h-Al2Ti(100) surface, 9.8-Å-thick slab; r2SCAN; electronic density of states near the Fermi level (within about 0.2 eV): 0.585 states/eV per atom
monoclinic Ge4MoV(010) surface (P21/m, #11), 5.2-Å-thick slab; r2SCAN; electronic density of states near the Fermi level (within about 0.2 eV): 0.901 states/eV per atom
orthorhombic NbO4Ti(100) surface (Cmmm, #65), 6.7-Å-thick slab; PBE; electronic density of states near the Fermi level (within about 0.2 eV): 0.486 states/eV per atom
trigonal HfSTe (P3m1, #156), sheet, 4-layer; LDA (remark: doubtful: the differences between the cells may be largely numerical noise or rounding); electronic density of states near the Fermi level (within about 0.2 eV): 0.236 states/eV per atom